{"compound": "wurtzite BeO", "system": "magnesium substitutional on beryllium (Mg_Be), charge state -2", "method": "HSE06", "nearest-neighbor Mg–O distance (2 O atoms) [Å]": 1.83, "Mg–O bond-stretching force constant (2 nearest O neighbours) [eV/Å²]": 14.6, "Mg–O distance (3rd nearest O atom) [Å]": 1.87, "k_stretch(Mg–O) for the 3rd nearest O [eV/Å²]": 11.0, "4th shortest Mg–O interatomic distance [Å]": 1.90, "Mg–O stretching force constant for the 4th nearest O atom [eV/Å²]": 9.1}
{"compound": "aqueous reaction HCl + [Si(OH)3(OIn(OH)3)]⁻ → Si(OH)4 + [InCl(OH)3]⁻", "system": "1 M undissociated species in pure water, implicit solvent only", "method": "LC-ωPBE-D3(BJ)/SMD//B3LYP-D4", "remark": "checked against only a few measurements", "reaction Gibbs energy ΔrG at 25 °C [kJ mol⁻¹]": -73.1}
{"compound": "TiN(111)/o-Hf0.5Zr0.5O2/TiN(111) capacitor", "system": "O atom (bonded to 2 Ti at 2.12 to 2.32 Å and 2 Zr at 2.13 to 2.17 Å; 2.9 Å from the defect's centre; 1.6 Å into the orthorhombic Hf0.5Zr0.5O2 from the electrode's outer plane that the polarization points towards) at Al on Ti's site (in the electrode's outer plane that the polarization points towards) in a stack", "method": "PBEsol ΔSCF on r2SCAN geometries", "remark": "atoms' shifts narrowly missed their lab check; one small model of the interface; includes a wider rearrangement of the stack; atoms move off their sites; the stack's own moments are left out; the oxide's binding energies are probably too high", "O 1s binding energy relative to the Fermi level, calibrated to one measured line [eV]": 531.07}
{"compound": "Si–Si bond oxidation by H2O2 in water (SiH2(OH)-Si(SiH3)2GeH3 cluster model of SiGe)", "system": "stepwise oxidation mechanism, 3 additional explicit waters, etchant concentration 1 mol/L", "method": "ωB97M-V/SMD//B3LYP-D4", "remark": "this method missed its lab check", "product complex (PC) electronic energy relative to infinitely separated reactants [kJ mol⁻¹]": -548.1}
{"compound": "TiO2:Y,Li (rutile, 1 Y_Ti + 1 Li_i in 8 f.u.)", "system": "lowest-energy configuration found, zero stress, space group P1", "method": "HSE06 on r2SCAN+rVV10 geometries", "remark": "not checked against measurements", "theoretical Eg [eV]": 3.99}
{"compound": "monolayer BN on a polar monolayer of α-In2Se3-type Al2Se3", "system": "√7×√7 on √3×√3 cells, rotated by 11°, the polar layer strained to fit, as the polar layer's dipole switches from away from BN to toward it", "method": "optB86b-vdW", "remark": "not checked against measurements", "energy change ΔE [meV/Å²]": 0.28, "Δ[φ(vacuum above) − φ(vacuum below)] [V]": 3.377, "VBO change (BN edge minus polar-layer edge) [eV]": -1.683, "change in the atom-averaged electrostatic potential difference V(BN) − V(polar layer) [V]": 1.673}
{"compound": "methylated amorphous SiO2 (a model of SiOCH), with 2.8 Si-CH3 and 1.4 OH per nm²", "system": "reaction C8H18O3P* + H2 → OctPO3H2 + H* at a full inhibitor layer of octylphosphonic acid (bound by OctPO3H2 + OH* → PC8H18O3* + H2O; 0.7 per nm²), 1.45 nm² cell", "method": "optB88-vdW//r2SCAN+rVV10", "remark": "r2SCAN+rVV10 missed its lab check on layers' densities and losses; crowded by its periodic images; one patch of a glass that a learned potential made; the slab may have a lower form", "Ea from the adsorbed state [eV]": 1.65, "TS energy relative to separated reactants [eV]": 1.44}
{"compound": "Cu", "space_group": "Fm-3m, #225", "system": "In impurity on the (111) surface, (557) vicinal, no reconstruction, ⟨110⟩/{100} steps, terrace width 12.4 Å, In terrace adatom (hcp hollow), In–In separation 7.6 Å along the step direction", "method": "PBEsol", "Δz above the unrelaxed top layer of the terrace [Å]": 2.19, "d_min(In-Cu) [Å]": 2.67}